Computed values

| compound | symmetry | case | experiment | functional | remark | result |
|---|---|---|---|---|---|---|
| Ge3SiC2 | No. 156 | - | - | GFN1-xTB (tight binding) | - | cell volume per atom 16 Å³ per atom |
| CsAu3Se2 | P-3m1 | on the lattice of CsAu3S2 | - | DFT-PBEsol | - | bulk elastic modulus 17 GPa |
| NdMn6Pb6 | No. 71 | - | - | DFT-PBE | - | a 5.770 Å; cell length b 9.629 Å; unit cell dimension c 10.06 Å |
| bismutocolumbite (bismuth orthoniobate) | - | - | - | WC | - | CBM effective mass 0.92 m0 |
| NiAs-type MnSe | P63/mmc | - | a = 3.87, c = 6.3 Å (NiAs type, powder, 4.2 K, neutron diffraction); MnSe (cubic, Fm-3m): density = 5.59 g/cm³ (288 K) | DFT-PBE | - | a 3.788 Å; unit cell dimension c 6.173 Å; density 5.797 g/cm3; average distance from each atom to its closest neighbor 2.677 Å; minimum first-shell coordination distance d_min of Se 2.677 Å; maximum distance from Se to its first-shell neighbors 2.677 Å |
| PbTi2SnSe6 | No. 123 | - | - | rSCAN | doubtful | DOS near EF (about ±0.2 eV) 0.342 states/eV per atom |
| InGa3S4 | No. 156 | - | - | DFT (LDA) | - | cell volume per atom 21 Å³ per atom |
| Ge5Si | No. 44 | under biaxial strain of +1% in the (001) plane, other dimensions fixed | - | GFN1-xTB (tight binding) | - | calculated minimum direct energy gap 0.330 eV |
| CaMgF4 | No. 63 | - | - | PBE+D3 | - | energy difference ΔE with respect to the Pmn21 phase 13.60 meV/atom |
| AgIn2 | R3m | - | AgIn2 (C16, I4/mcm): band gap = 0 eV (a metal, no gap) | SCAN | - | calculated bandgap energy 0.0 eV |
| NiP2SiSe6 | C2 | - | - | rev-vdW-DF2 | - | DOS near EF (about ±0.2 eV) 0.508 states/eV per atom; spin polarization around the Fermi energy -39.73 %; largest local magnetic moment (spin contribution) 0.842 μ_B |
| CuInC2O6 | No. 148 | P = 1.5 GPa | - | DFT (r2SCAN) | - | cell volume per atom 10 Å³ per atom |
| PdNiGeSi | No. 11 | (001)-plane biaxial strain: +1.5% | - | CHGNet 0.3.0 (machine-learned potential) | - | cell volume per atom 15 Å³ per atom |
| LaZrNO2 | No. 24 | in the LaTiNO2 lattice | - | SCAN | - | hole eff. mass (directional harmonic avg.) 1.148 m0 |
| LaYAl2O6 | R32 | +3.6% uniaxial strain along [11-20], other dimensions held | - | DFT-PBEsol | doubtful: the cells may differ in a second way, such as a distortion that only some of them made, so their differences needn't come from the stated change | lowest ω_opt(Γ) (< 0 if imaginary) -85.49 1/cm; orientationally averaged electronic relative permittivity εr,∞ 4.508 |
| FeCoNi | No. 156 | -1% uniaxial strain parallel to [0001] | - | DFT-PBEsol | - | cell volume per atom 11 Å³ per atom |